## ordered Zn0.5Cd0.5S (P-4m2, tetragonal)
AM05 results
energy of mixing from ZnS and CdS in the F-43m structure: 17.09 meV/atom